Crystal & Symmetry & Case & Functional & Remark & Result & observed \\
\hline
monoclinic Ga$_2$AlInAs$_3$Sb & Cm & biaxially strained by +2% in the (100) plane, cell otherwise fixed & PET-OMat-S (machine-learned potential) & - & lowest zone-center optical phonon frequency (negative if imaginary) 64.39 cm^-1 & - \\
orthorhombic LaYGa$_2$ & Amm2 & - & LAK & - & D(E) averaged from about 0.2 eV below to about 0.2 eV above E$_F$ 0.620 states/eV per atom; average Fermi velocity 2.713 10⁵ m/s & - \\
In2Al2N3Sb & Pmm2 & - & PET-OMAD-S (machine-learned potential) & without LO-TO splitting & highest-frequency Γ mode without LO–TO splitting 708 cm^-1 & - \\
MoV2 & I41/amd & - & MS-PBEl & - & D(E) averaged from about 0.4 eV below to about 0.4 eV above E$_F$ 0.795 states/eV per atom & - \\
Zr2CO & Pmma & - & SevenNet-0 (machine-learned potential) & - & E$_{form}$ -1.66 eV per atom & - \\
hexagonal NaLuO$_2$ & P6$_3$/mmc & - & HSE06+BSE & - & refractive index at 589 nm including excitonic effects 1.946 & - \\
rhombohedral In$_2$SiO & R$\bar{3}$m & - & r²SCAN & without LO-TO splitting & highest-frequency Γ mode without LO–TO splitting 495 cm^-1 & - \\
tetragonal MgCd$_2$HgTe$_4$ & P$\bar{4}$2m & pressure: 2 GPa & PBEsol & without LO-TO splitting & highest-frequency Γ mode without LO–TO splitting 266 cm^-1 & - \\
monoclinic GaIn$_4$AsN$_4$ & Cm & - & PBEsol & - & D(E) averaged from about 0.4 eV below to about 0.4 eV above E$_F$ 0.098 states/eV per atom; highest zone-center phonon frequency of the computed cell 589.0 cm^-1; formation energy referenced to the Imm2 phases of GaIn$_4$N$_5$ and GaIn$_4$As$_5$ 95.68 meV/atom & - \\
rhombohedral KNa$_2$Au$_3$As$_2$ & R$\bar{3}$m & - & r²SCAN & - & CBM effective mass 0.17 mₑ & - \\
triclinic MnV$_2$S$_4$ & P$\bar{1}$ & - & HSE06 & not the ground state & D(E) averaged from about 0.4 eV below to about 0.4 eV above E$_F$ 0.242 states/eV per atom; largest on-site spin moment 3.858 Bohr magnetons & - \\
triclinic Bi$_2$In$_2$S$_3$O$_3$ & P1 & - & HSE06 & - & computed band gap E$_g$ 2.12 eV & - \\
orthorhombic CaGa$_2$S$_4$ & Cccm & - & DD-RSH-CAM & - & computed band gap E$_g$ 4.51 eV & CaGa2S4 (orthorhombic, Fddd): band gap = 4.2 eV \\
tetragonal InMnP & P4/nmm & in the MgMnP lattice & HSE06 & - & computed band gap E$_g$ 0.00 eV & - \\
tetragonal Sc$_3$Pd$_2$Zn & P4/mmm & - & HISS & - & computed band gap E$_g$ 0.00 eV & - \\
hexagonal SrRh$_3$Zn$_2$ & P6/mmm & - & rMS-RPBEl & doubtful: it includes the strain energy of another functional's geometry & E$_{form}$ -0.28 eV per atom & - \\